Formula; Case; Functional; d_Si-Cl (new bond, product state) [Å]
Si(100)-(2×1), with one H on each dimer atom; reaction Si-H* + SnCl4 → Si-Cl* + SnHCl3, 1.18 nm² cell; r2SCAN+rVV10; 2.08